Simulation summary

| Formula | System | Functional | Remark | Result |
|---|---|---|---|---|
| bare NiSi(010), in the setting Pnma, whose b is the shortest axis | reaction MoCl5 → MoCl4* + Cl* at a full inhibitor layer of butanethiol (bound by BuSH → C4H9S* + H*; 4.4 per nm²), 1.13 nm² cell | optB88-vdW//r2SCAN+rVV10 | not checked against measurements; other bonds change too; the slab has a lower form | final-state energy with products adsorbed, relative to reactants at infinite separation -0.70 eV |
| clean (0001) facet of Ru | reaction Ru(tmm)(CO)3 → Ru(tmm)(CO)3* (between the inhibitors; Ru(tmm)(CO)3 = tricarbonyl(trimethylenemethane)ruthenium) at a full inhibitor layer of FC6H4NH2 (bound by FC6H4NH2 → C6H5NF* + ½ H2; 2.5 per nm²), less one molecule per cell,, 1.57 nm² cell | optB88-vdW//r2SCAN+rVV10 | not checked against measurements | final-state energy with products adsorbed, relative to reactants at infinite separation -1.50 eV |
| amorphous MoO3 with 4.1 OH per nm² (a model of molybdenum's native oxide) | reaction O-H* + MoCl5 → O-MoCl4* + HCl at a full inhibitor layer of bis(dimethylamino)dimethylsilane (bound by SiMe2(NMe2)2 + H* → SiC4H12N* + C2H7N; 2.0 per nm²), less one molecule per cell,, 1.46 nm² cell | optB88-vdW//r2SCAN+rVV10 | not checked against measurements; one patch of a glass that a learned potential made; the reference layer relaxed to a lower form | final-state energy with products adsorbed, relative to reactants at infinite separation -1.23 eV; ΔE_r for non-interacting reactants going to non-interacting products -0.95 eV |
| clean amorphous Al₂O₃ | reaction Ru(EtCp)2 → Ru(EtCp)* + EtCp* (Ru(EtCp)2 = bis(ethylcyclopentadienyl)ruthenium) at a full inhibitor layer of aniline (bound by aniline → C6H6N* + H*; 2.7 per nm²), less one molecule per cell,, 1.11 nm² cell | r2SCAN+rVV10 | not checked against measurements; one patch of a glass that a learned potential made | final-state energy with products adsorbed, relative to reactants at infinite separation 2.49 eV |
| amorphous HfO₂ film surface with an areal OH density of 6.7/nm² | reaction O-H* + ZrCp(NMe2)3 → O-Zr(C5H5)(NMe2)2* + HNMe2 (ZrCp(NMe2)3 = (cyclopentadienyl)tris(dimethylamido)zirconium) at a full inhibitor layer of (dimethylamino)trimethylsilane (bound by SiMe3(NMe2) + H* → SiC3H9* + C2H7N; 2.5 per nm²), less one molecule per cell,, 1.19 nm² cell | optB88-vdW//r2SCAN+rVV10 | not checked against measurements; one patch of a glass that a learned potential made | final-state energy with products adsorbed, relative to reactants at infinite separation -1.32 eV |
| bare Cu(111) | reaction Al(iBu)3 → C12H26Al* + H* (by C-H scission; Al(iBu)3 = triisobutylaluminium) at a full inhibitor layer of aniline (bound by aniline → C6H6N* + ½ H2; 5.4 per nm²), 1.48 nm² cell | r2SCAN+rVV10 | not checked against measurements; a surface atom is drawn up, over an unknown barrier; other bonds change too | final-state energy with products adsorbed, relative to reactants at infinite separation 1.04 eV |
| clean (100)-oriented TiN surface | reaction [C3H7O]* + MoO2Cl2 → Cl* + [C3H7O]MoO2Cl at a full inhibitor layer of isopropanol (bound by iPrOH → C3H7O* + ½ H2; 5.0 per nm²), 1.78 nm² cell | r2SCAN+rVV10 | not checked against measurements; in the adsorbed product the ligand only bridges to the surface | final-state energy with products adsorbed, relative to reactants at infinite separation -0.29 eV |
| clean (110) facet of W | reaction Zr(NMe2)4 → C8H23N4Zr* + H* (by C-H scission; Zr(NMe2)4 = tetrakis(dimethylamido)zirconium) at a full inhibitor layer of aniline (bound by aniline → C6H6N* + ½ H2; 2.7 per nm²), 1.48 nm² cell | r2SCAN+rVV10 | not checked against measurements; a product has no bond to the surface, and might desorb | final-state energy with products adsorbed, relative to reactants at infinite separation -0.36 eV |
| disordered RuO2 layer on Ru(0001), with 3.8 OH per nm² (a model of ruthenium's native oxide) | reaction Hf(NEtMe)4 → C12H31HfN4* + H* (by C-H scission; Hf(NEtMe)4 = tetrakis(ethylmethylamido)hafnium), 1.57 nm² cell | RPBE//r2SCAN+rVV10 | not checked against measurements; its electronic state is in doubt; one patch of a glass that a learned potential made | final-state energy with products adsorbed, relative to reactants at infinite separation 0.77 eV |
| clean (110) facet of Mo | reaction MoO2Cl2 → MoO2Cl* + Cl* at a full inhibitor layer of pinacolborane (bound by HBpin → BC6H12O2* + ½ H2; 2.6 per nm²), 1.54 nm² cell | r2SCAN+rVV10 | not checked against measurements; other bonds change too | final-state energy with products adsorbed, relative to reactants at infinite separation -3.57 eV |
| amorphous WO3 with 4.1 OH per nm² (a model of tungsten's native oxide), carrying the product of Mo(PhEt)2 → Mo(PhEt)* + PhEt | reaction Mo(PhEt)* + H2 → Mo(H2)* + PhEt, 1.46 nm² cell | HSE06-D3(BJ)//r2SCAN+rVV10 | not checked against measurements; one patch of a glass that a learned potential made; the precursor's own reaction is doubtful | ΔE_r for non-interacting reactants going to non-interacting products 1.57 eV; reaction energy including product desorption, relative to the separated reactants, with the surface annealed 1.19 eV |
| wurtzite CoO(0001) with 5.7 bridging OH per nm² (a model of native cobalt oxide) | reaction O-H* + HfCl4 → O-HfCl3* + HCl at a full inhibitor layer of butylphosphonic acid (bound by BuPO3H2 → PC4H10O3* + H*; 2.8 per nm²), 1.40 nm² cell | r2SCAN+rVV10 | not checked against measurements; other bonds change too | final-state energy with products adsorbed, relative to reactants at infinite separation -1.52 eV; ΔE_r for non-interacting reactants going to non-interacting products -1.17 eV |
| Si0.5Ge0.5(100), with OH on each dimer's Si and H on its Ge, on alternate sides of the row | reaction O-H* + Ru(tmm)(CO)3 → O-Ru(CO)3(tmm·H)* (Ru(tmm)(CO)3 = tricarbonyl(trimethylenemethane)ruthenium), 1.22 nm² cell | optB88-vdW//r2SCAN+rVV10 | not checked against measurements; one random arrangement of the alloy | final-state energy with products adsorbed, relative to reactants at infinite separation -0.83 eV |
| β-Si₃N₄(0001) with 6.0 × 10¹⁴ cm⁻² OH and 6.0 × 10¹⁴ cm⁻² NH | reaction N-H* + Ru(C6H6)(chd) → N-Ru(C6H6)(chd·H)* (Ru(C6H6)(chd) = (benzene)(1,3-cyclohexadiene)ruthenium), 1.50 nm² cell | HSE06-D3(BJ)//r2SCAN+rVV10 | not checked against measurements; other bonds change too; the path runs on past a lower product; the slab has a lower form | final-state energy with products adsorbed, relative to reactants at infinite separation 1.83 eV |
| (OH + H)/Si(100)-(2×1) (1 OH and 1 H per dimer, all OH on the same side of the row) | reaction O-H* + Ru(tmm)(CO)3 → O-Ru(CO)3(tmm·H)* (Ru(tmm)(CO)3 = tricarbonyl(trimethylenemethane)ruthenium), 1.18 nm² cell | HSE06-D3(BJ)//r2SCAN+rVV10 | not checked against measurements | final-state energy with products adsorbed, relative to reactants at infinite separation -0.56 eV |
| amorphous SiO₂ film surface with an areal OH density of 4.1/nm² | reaction O-[C4H12NSi]* + Mo(NMe2)4 → O-Mo(NMe2)3* + [C4H12NSi]NMe2 (Mo(NMe2)4 = tetrakis(dimethylamido)molybdenum) at a full inhibitor layer of bis(dimethylamino)dimethylsilane (bound by SiMe2(NMe2)2 + H* → SiC4H12N* + C2H7N; 2.1 per nm²), less one molecule per cell,, 1.45 nm² cell | HSE06-D3(BJ)//r2SCAN+rVV10 | not checked against measurements; one patch of a glass that a learned potential made; the reference layer relaxed to a lower form; the slab has a lower form | final-state energy with products adsorbed, relative to reactants at infinite separation 0.27 eV; ΔE_r for non-interacting reactants going to non-interacting products 0.80 eV |